Simulation summary

| Crystal | Case | Functional | Remark | Result |
|---|---|---|---|---|
| amorphous Al2O3 with 7.2 OH per nm² | reaction Ru(tmm)(CO)3 → Ru(tmm)(CO)2* + CO (Ru(tmm)(CO)3 = tricarbonyl(trimethylenemethane)ruthenium) at a full inhibitor layer of aniline (bound by aniline + OH* → C6H6N* + H2O; 4.5 per nm²), less one molecule per cell,, 1.11 nm² cell, gas at 10 Pa | transition-state theory on r²SCAN+rVV10 | not checked against measurements; from a constrained structure, not a true saddle; one patch of a glass that a learned potential made; the final products' energy is unknown; the slab has a lower form; with estimated vibrations | base-10 logarithm of the per-site net rate in s⁻¹ at 150 °C, assuming no competing reactions -39.0; base-10 logarithm of the per-site net rate in s⁻¹ at 250 °C, assuming no competing reactions -31.6; base-10 logarithm of the per-site net rate in s⁻¹ at 350 °C, assuming no competing reactions -26.6 |
| methylated amorphous SiO$_2$ with 2.8 Si-CH$_3$/nm² and 1.4 OH/nm² (model of SiOCH) | reaction [C2H3O2]* + RuCpEt(CO)2 → [C2H3O2]Ru(C5H5)Et(CO)* + CO (RuCpEt(CO)2 = dicarbonyl(cyclopentadienyl)(ethyl)ruthenium) at a full inhibitor layer of acetic acid (bound by AcOH + OH* → C2H3O2* + H2O; 0.7 per nm²), A = 1.45 nm², P = 10 Pa | transition-state theory on HSE06-D3(BJ)//r²SCAN+rVV10 | not checked against measurements; an unconfirmed saddle; one patch of a glass that a learned potential made; the slab may have a lower form; with estimated vibrations | base-10 logarithm of the per-site net rate in s⁻¹ at 150 °C, assuming no competing reactions -24.4; base-10 logarithm of the per-site net rate in s⁻¹ at 250 °C, assuming no competing reactions -20.1; base-10 logarithm of the per-site net rate in s⁻¹ at 350 °C, assuming no competing reactions -17.1 |
| pristine Cu(111) | reaction HfCp2Cl2 → Hf(C5H5)2Cl* + Cl* (HfCp2Cl2 = dichlorobis(cyclopentadienyl)hafnium) at a full inhibitor layer of butanethiol (bound by BuSH → C4H9S* + ½ H2; 6.1 per nm²), less one molecule per cell,, A = 1.48 nm², P = 10 Pa | transition-state theory on rev-vdW-DF2//r²SCAN+rVV10 | not checked against measurements; a product has no bond to the surface, and might desorb; a surface atom is drawn up, over an unknown barrier; an unconfirmed saddle; its electronic state is in doubt; the inhibitors move aside, over an unknown barrier; the product can fall back, so it assumes a further step that takes 1 s; with estimated vibrations | base-10 logarithm of the per-site net rate in s⁻¹ at 150 °C, assuming no competing reactions -27.2; base-10 logarithm of the per-site net rate in s⁻¹ at 250 °C, assuming no competing reactions -24.6; base-10 logarithm of the per-site net rate in s⁻¹ at 350 °C, assuming no competing reactions -22.8 |
| pristine W(110) | reaction Mo(NMe2)4 → C8H23MoN4* + H* (by C-H scission; Mo(NMe2)4 = tetrakis(dimethylamido)molybdenum) at a full inhibitor layer of aniline (bound by aniline → C6H6N* + ½ H2; 2.0 per nm²), A = 1.48 nm², P = 10 Pa | transition-state theory on rev-vdW-DF2//r²SCAN+rVV10 | not checked against measurements; an unconfirmed saddle; assumes that the H is carried off; with estimated vibrations | base-10 logarithm of the per-site net rate in s⁻¹ at 150 °C, assuming no competing reactions -3.3; base-10 logarithm of the per-site net rate in s⁻¹ at 250 °C, assuming no competing reactions -3.9; base-10 logarithm of the per-site net rate in s⁻¹ at 350 °C, assuming no competing reactions -4.2 |
| amorphous HfO$_2$ with 6.7 OH per 100 Å² of surface | reaction O-H* + HfCl4 → O-HfCl3* + HCl at a full inhibitor layer of 3-hexyne (bound by hexyne + H* → C6H11*; 2.5 per nm²), A = 1.19 nm², P = 10 Pa | transition-state theory on r²SCAN+rVV10 | not checked against measurements; includes a rearrangement of the surface; one patch of a glass that a learned potential made; with estimated vibrations | base-10 logarithm of the per-site net rate in s⁻¹ at 150 °C, assuming no competing reactions -0.9; base-10 logarithm of the per-site net rate in s⁻¹ at 250 °C, assuming no competing reactions 1.8; base-10 logarithm of the per-site net rate in s⁻¹ at 350 °C, assuming no competing reactions 2.6 |
| a-Si$_3$N$_4$ with 4.3 NH$_2$/nm² and 4.3 NH/nm² | reaction N-H* + PH2(tBu) → N-PH2* + isobutane (PH2(tBu) = (tert-butyl)phosphine), A = 1.16 nm², P = 10 Pa | transition-state theory on ωB97M-V//r²SCAN+rVV10 | r2SCAN+rVV10 missed its lab check on sticking probabilities; its edge-sharing tetrahedra may be unusually reactive; one patch of a glass that a learned potential made; the slab has a lower form; with estimated vibrations | base-10 logarithm of the per-site net rate in s⁻¹ at 150 °C, assuming no competing reactions -30.4; base-10 logarithm of the per-site net rate in s⁻¹ at 250 °C, assuming no competing reactions -24.7; base-10 logarithm of the per-site net rate in s⁻¹ at 350 °C, assuming no competing reactions -20.8; base-10 logarithm of the per-site net rate in s⁻¹ at 450 °C, assuming no competing reactions -18.0 |
| pristine Ru(0001) | reaction C6H6N* + H2 → aniline + H* at a full inhibitor layer of aniline (bound by aniline → C6H6N* + ½ H2; 1.9 per nm²), A = 1.57 nm², P = 10 Pa | transition-state theory on optB88-vdW//r²SCAN+rVV10 | r2SCAN+rVV10 missed its lab check on layers' densities and losses; the loss may only thin the layer | base-10 logarithm of the per-site net rate in s⁻¹ at 150 °C, assuming no competing reactions -10.2; base-10 logarithm of the per-site net rate in s⁻¹ at 250 °C, assuming no competing reactions -6.6; base-10 logarithm of the per-site net rate in s⁻¹ at 350 °C, assuming no competing reactions -4.2; base-10 logarithm of the per-site net rate in s⁻¹ at 450 °C, assuming no competing reactions -2.5 |
| amorphous Ta2O5 with 4.7 OH per nm² | reaction O-H* + Ru(EtCp)2 → O-Ru(EtCp)* + EtCpH (Ru(EtCp)2 = bis(ethylcyclopentadienyl)ruthenium) at a full inhibitor layer of butylphosphonic acid (bound by BuPO3H2 + OH* → PC4H10O3* + H2O; 4.7 per nm²), less one molecule per cell,, 1.27 nm² cell, gas at 10 Pa | transition-state theory on optB88-vdW//r²SCAN+rVV10 | not checked against measurements; from a constrained structure, not a true saddle; one patch of a glass that a learned potential made; the reference layer relaxed to a lower form; the separated products may be too high; the slab has a lower form; with estimated vibrations | base-10 logarithm of the per-site net rate in s⁻¹ at 150 °C, assuming no competing reactions -28.0; base-10 logarithm of the per-site net rate in s⁻¹ at 250 °C, assuming no competing reactions -23.1; base-10 logarithm of the per-site net rate in s⁻¹ at 350 °C, assuming no competing reactions -19.7 |
| bare TiN(100) | reaction [C5H4N]* + Ru(EtCp)(dmpd) → dmpd* + [C5H4N]Ru(EtCp)* (Ru(EtCp)(dmpd) = (2,4-dimethylpentadienyl)(ethylcyclopentadienyl)ruthenium) at a full inhibitor layer of pyridine (bound by pyridine → C5H4N* + ½ H2; 4.5 per nm²), 1.78 nm² cell, gas at 10 Pa | transition-state theory on r²SCAN+rVV10 | not checked against measurements; from a constrained structure, not a true saddle; the final products' energy is unknown; with estimated vibrations | base-10 logarithm of the per-site net rate in s⁻¹ at 150 °C, assuming no competing reactions -82.8; base-10 logarithm of the per-site net rate in s⁻¹ at 250 °C, assuming no competing reactions -67.3; base-10 logarithm of the per-site net rate in s⁻¹ at 350 °C, assuming no competing reactions -56.7 |
| hydroxylated m-ZrO$_2$(-111) surface (4.5 bridging OH/nm²) | reaction [C6H6N]* + Ru(EtCp)2 → EtCp* + [C6H6N]Ru(EtCp)* (Ru(EtCp)2 = bis(ethylcyclopentadienyl)ruthenium) at a full inhibitor layer of aniline (bound by aniline + OH* → C6H6N* + H2O; 2.3 per nm²), A = 1.33 nm², P = 10 Pa | transition-state theory on optB88-vdW//r²SCAN+rVV10 | not checked against measurements; from a constrained structure, not a true saddle; the product can fall back, so it assumes a further step that takes 1 s; with estimated vibrations | base-10 logarithm of the per-site net rate in s⁻¹ at 150 °C, assuming no competing reactions -22.0; base-10 logarithm of the per-site net rate in s⁻¹ at 250 °C, assuming no competing reactions -20.6; base-10 logarithm of the per-site net rate in s⁻¹ at 350 °C, assuming no competing reactions -19.7 |
| pristine Mo(110) | reaction [C2H5O]* + Ru(EtCp)2 → EtCp* + [C2H5O]Ru(EtCp) (Ru(EtCp)2 = bis(ethylcyclopentadienyl)ruthenium) at a full inhibitor layer of ethanol (bound by EtOH → C2H5O* + ½ H2; 5.9 per nm²), less one molecule per cell,, A = 1.54 nm², P = 10 Pa | transition-state theory on rev-vdW-DF2//r²SCAN+rVV10 | not checked against measurements; a lower path may exist; from a constrained structure, not a true saddle; the final products' energy is unknown; the reference layer relaxed to a lower form; with estimated vibrations | base-10 logarithm of the per-site net rate in s⁻¹ at 150 °C, assuming no competing reactions -45.8; base-10 logarithm of the per-site net rate in s⁻¹ at 250 °C, assuming no competing reactions -37.4; base-10 logarithm of the per-site net rate in s⁻¹ at 350 °C, assuming no competing reactions -31.6 |
| amorphous TiO$_2$ with 4.1 OH per 100 Å² of surface | reaction O-[C3H9Si]* + MoCl5 → O-MoCl4* + [C3H9Si]Cl at a full inhibitor layer of (dimethylamino)trimethylsilane (bound by SiMe3(NMe2) + H* → SiC3H9* + C2H7N; 3.4 per nm²), A = 1.46 nm², P = 10 Pa | transition-state theory on HSE06-D3(BJ)//r²SCAN+rVV10 | not checked against measurements; a surface atom is drawn up, over an unknown barrier; an unconfirmed saddle; one patch of a glass that a learned potential made; other bonds change too; with estimated vibrations | base-10 logarithm of the per-site net rate in s⁻¹ at 250 °C, assuming no competing reactions -4.2; base-10 logarithm of the per-site net rate in s⁻¹ at 400 °C, assuming no competing reactions -3.5; base-10 logarithm of the per-site net rate in s⁻¹ at 550 °C, assuming no competing reactions -3.1 |